formula & symmetry & case & functional & remark & result \\
\hline
TiVO$_4$ & No. 65 & (001)-plane biaxial strain: +3% & PBE & doubtful: the average over energy may be far from the value at the Fermi level itself, and can even change the other way & density of states within about 0.2 eV of the Fermi energy 0.430 states/eV per atom \\
ordered Ga$_{0.5}$Al$_{0.5}$ & No. 166 & +3% biaxial strain in (10$\bar{1}$0), no Poisson relaxation & PBEsol & - & density of states within about 0.2 eV of the Fermi energy 0.420 states/eV per atom; average in-plane stress (tensile positive) 3.666 GPa \\
MoCu & No. 129 & - & PBE & - & density of states within about 0.2 eV of the Fermi energy 0.617 states/eV per atom; mean Fermi speed 4.105 10⁵ m/s \\
Ge$_2$VSbTe$_5$ & No. 156 & +1% strain along [11$\bar{2}$0], no Poisson relaxation & LDA & - & density of states within about 0.2 eV of the Fermi energy 0.450 states/eV per atom; spin polarization near the Fermi level 91.13 %; maximum local spin moment 2.616 μ_B \\
TiW$_4$ & No. 166 & - & PBE & - & density of states within about 0.2 eV of the Fermi energy 0.465 states/eV per atom \\
TiW & No. 221 & - & r2SCAN & - & density of states within about 0.2 eV of the Fermi energy 1.606 states/eV per atom; mean Fermi speed 4.607 10⁵ m/s; energy relative to the P4/mmm phase -7.91 meV per atom \\
TiSi$_2$C$_2$Sn & No. 156 & at p = 4 GPa & vdW-DF & - & density of states within about 0.2 eV of the Fermi energy 0.406 states/eV per atom; maximum local spin moment 0.173 μ_B \\
FePSe$_3$ & No. 148 & at p = 1.5 GPa & PBE+D3(BJ) & doubtful & density of states within about 0.2 eV of the Fermi energy 0.534 states/eV per atom \\